| crystal | symmetry | system | theory | remark | result | lab value |
|---|---|---|---|---|---|---|
| (110) As2BCs3 surface | C2/c, monoclinic | film thickness 20.2 Å | HSE06 | - | calculated bandgap 1.72 eV | bulk As2BCs3 (monoclinic): band gap = 1.8 eV (single crystal) |
| AlGd3MgS7 | P6_3, hexagonal | - | PBEsol+SOC | doubtful | max. atomic spin moment ms 6.733 Bohr magnetons; maximum magnitude of the site-projected orbital moment 0.034 Bohr magnetons | - |
| FeSc6Te2 | P-62m, hexagonal | - | r2SCAN | - | electronic density of states near the Fermi level (within about 0.4 eV) 0.940 states/eV per atom | - |
| Sr2AuIn3 | Cm | (010) surface, 9.7 Å film | PBEsol+D3(BJ) | - | electron work function 3.64 eV | - |
| HgTl | - | (110)-oriented slab, approximately 11 Å thick | HSE06 | doubtful | electron work function 3.75 eV | - |
| Co5Ga6Mn | Immm, orthorhombic | - | PBEsol | - | lowest zone-center optical phonon frequency (negative if imaginary) 102.9 cm⁻¹ | - |
| (010) CdHg3MgTe5 surface | Imm2, orthorhombic | film thickness 4.6 Å | AM05 | doubtful: it includes the strain energy of another functional's geometry | surface energy 0.21 J/m² | - |
| InNb2 | I4/mmm, tetragonal | V(In)^{0}, supercell size: 27 atoms, chemical potential limit: Nb-rich | r2SCAN | - | defect formation energy 3.21 eV | - |
| Ag3PdSc4 | P4/mmm, tetragonal | - | HSE06 | - | calculated bandgap 0.00 eV | - |
| Co8N | Fm-3m, cubic | P(N), 1-in-4 replacement | HSE06 | - | net magnetic moment of the simulation cell (spin only) 56.63 Bohr magnetons; max. atomic spin moment ms 2.144 Bohr magnetons | - |
| CrMnSe4 | P2/m | - | PBEsol+DMFT | - | largest paramagnetic-state d-shell local moment at long times 3.082 Bohr magnetons; largest unscreened (instantaneous) d-shell local moment 3.328 Bohr magnetons | - |
| TiSi3O8 | P3m1 | - | vdW-DF-C09 | doubtful: it includes the strain energy of another functional's geometry | ΔEf -2.75 eV per atom | - |
| (010) Ag3Al2Au8 surface | Cmmm, orthorhombic | film thickness 22.4 Å | PBEsol | - | surface energy 1.23 J/m² | - |
| AgCa2F8La | I4/mmm, tetragonal | V(Ca)^{0}, supercell of 24 atoms | r2SCAN | - | average displacement of first-nearest-neighbor atoms away from the defect site 0.288 Å; maximum atomic displacement in the host lattice 0.458 Å | - |
| Ca2Mg2CuP3 | P63/mmc | neutral Mg-on-Cu antisite, 48-atom cell, from the pure elements | HSE06 | doubtful: it includes the strain energy of another functional's geometry | defect formation energy 1.21 eV | - |
| EuMg2Si2 | Fmmm, orthorhombic | - | r2SCAN | - | electronic density of states near the Fermi level (within about 0.4 eV) 0.785 states/eV per atom; spin polarization ratio near the Fermi energy 73.60 %; max. atomic spin moment ms 6.519 Bohr magnetons | - |